Calculated properties

| Formula | Space group | System | Theory | Mean in-plane tensile surface stress [N/m] |
|---|---|---|---|---|
| Heusler Pd2MnSn | - | (111)-oriented surface, outermost layer a half layer of Mn, subsurface Pd | r²SCAN | 0.5 |
| Ca3Si2P4 | No. 14 | (10-1)-oriented surface, outermost layer Si, subsurface SiP | r²SCAN | 0.6 |
| chalcopyrite InGaP2 | I-42d | (101) surface, ending in half a plane of P over In | r²SCAN | 1.8 |
| Zr5GeSb3 | No. 193 | (10-11)-oriented surface, outermost layer a half layer of Zr2Ge, subsurface Sb | r²SCAN | 1.6 |
| GdAl2 | No. 227 | (110)-oriented surface, outermost layer a half layer of Al, subsurface GdAl | r²SCAN | 0.5 |
| Co5Al4Ge | P4/mmm | (101) surface, ending in CoAl over CoAl and CoGe | r²SCAN | 2.1 |
| Gd2Re3B6 | No. 15 | (001)-oriented surface, outermost layer a half layer of Re, subsurface Gd | r²SCAN | 1.6 |
| ErIrSn | No. 189 | (10-10)-oriented surface, outermost layer Er, subsurface Ir | r²SCAN | 1.7 |
| YAsS | No. 62 | (100)-oriented surface, outermost layer S, subsurface Y | r²SCAN | 2.7 |
| YFe2O4 | No. 166 | (10-17)-oriented surface, outermost layer O, subsurface a half layer of Fe and O | r²SCAN | 1.6 |
| Y2Cu2In | No. 127 | (201)-oriented surface, outermost layer Cu, subsurface Y | r²SCAN | 0.8 |
| YIr3B2 | No. 191 | (0001)-oriented surface, outermost layer a half layer of YB2, subsurface 3 Ir | r²SCAN | -1.2 |
| RuNb3S6 | No. 182 | (10-10)-oriented surface, outermost layer a half layer of Nb2S4, subsurface RuNb2S4 | r²SCAN | 0.4 |
| Ba5P9 | Fdd2 | (100) surface, ending in P over P, P and P | r2SCAN+rVV10 | 0.4 |
| YNiSi2 | No. 63 | (001)-oriented surface, outermost layer YNiSi2, subsurface YNiSi2 | r²SCAN | 2.5 |
| Hf3GaN | Cmcm | (010) surface, ending in half a plane of Ga over 2 Hf | r²SCAN | 1.8 |
| YbPo | No. 225 | (110)-oriented surface, outermost layer YbPo, subsurface YbPo | r2SCAN+rVV10 | 0.5 |
| NbOI2 | C2 | (401) surface, ending in I over I, NbO, I and NbO | r2SCAN+rVV10 | 0.3 |
| monoclinic Nb6C5 | C2/m | (010) surface, ending in half a plane of Nb2C over 2 C | r²SCAN | 1.9 |
| Na3Ca3InP4 | No. 186 | (11-20)-oriented surface, outermost layer Na (out of NaCa), subsurface P, Ca (out of NaCa) and NaCaInP2 | r²SCAN | -0.1 |
| ZrRhGe | No. 62 | (101)-oriented surface, outermost layer Ge, subsurface Zr | r²SCAN | 1.1 |
| Y4RhZn2Al | No. 166 | (01-12)-oriented surface, outermost layer Zn, subsurface Y | r²SCAN | 2.1 |
| Sr3Pt4Si2 | No. 12 | (001)-oriented surface, outermost layer Pt, subsurface SrSi | r²SCAN | -0.1 |
| LaPd6Bi | No. 123 | (001)-oriented surface, outermost layer a half layer of PdBi, subsurface 2 Pd | r²SCAN | 1.0 |